When Hg3BeTe4 (space group P-43m, no. 215) is calculated with r²SCAN+rVV10, the V/N is 31 Å3/atom.
We ran r2SCAN meta-GGA on Zr3ZnS (space group Cmcm, no. 63) and found that its net magnetic moment μ is 0.0 μ_B/atom.
When Ba2MgP2 (space group Cmc2_1, no. 36) is calculated with r²SCAN+rVV10, the net magnetic moment μ is 0.0 μ_B/atom.
We ran r²SCAN+DMFT at 600 K, paramagnetic on Gd3CuO6 (space group P-1, no. 2) and found that its largest long-lived local moment of the paramagnet along a single axis from dynamical mean-field theory is 0.00 μ_B.
When MnGaAl2 (space group I4/mmm) is calculated with r2SCAN meta-GGA, the V/N is 15 Å3/atom.
When Ca3PI3 (space group I4_132, no. 214) is calculated with r2SCAN meta-GGA, the formation energy from the elements is -1.8 eV atom⁻¹.
We ran r2SCAN meta-GGA on Ca2PF (space group P2/m, no. 10) and found that its net magnetic moment μ is 0.0 μ_B/atom.
When trimagnesium diphosphide (space group P-3m1, no. 164) is calculated with r2SCAN meta-GGA, the bulk modulus is 66 GPa.